[DFT (PBEsol)] Sn2Pb3Si3 [Amm2] (remark: doubtful: the cell and its end members may not have kept one structure): mixing energy relative to Sn5Si3 and Pb5Si3 in the Amm2 structure = 44.47 meV/atom